Calculated properties

Nb4SbSe8 in F-43m, (001) surface, 10.6 Å film by PET-MAD-S 1.6 (machine-learned potential) => surface formation energy 0.23 J/m2